First-principles data

1. 4H-SiC, doped with 10^17 cm⁻³ Al, grown at 1600 °C with anion share 1: VASP (PBEsol with hybrid band edges) log10 of the holes per cm³ 15.26, log10 of the compensating charge per cm³ 12.36, supersaturation -1.54 eV
2. InSe–10% GaSe solid solution with 10^17.6 cm⁻³ Zn doping, grown at 650 °C (anion share 0.9): our DFT code (r2SCAN) log10 of the holes per cm³ 17.29, log10 of the solubility per cm³ 17.74, supersaturation -0.0332 eV
3. SnSe containing 10^19.6 Na atoms/cm³, grown at 550 °C and anion richness 1 (0 = anion-poor, 1 = anion-rich): VASP (PBEsol with hybrid band edges) log10 of the holes per cm³ 19.64, acceptor level 0.00163 eV, log10 of the compensating charge per cm³ 15.09, supersaturation -0.209 eV
4. WS2 containing 10^19.5 Nb atoms/cm³, grown at 1100 °C and anion richness 0.5 (0 = anion-poor, 1 = anion-rich): HSE06 defect energies with mass action log10 of the holes per cm³ 18.36, log10 of the solubility per cm³ 20.47, supersaturation -0.699 eV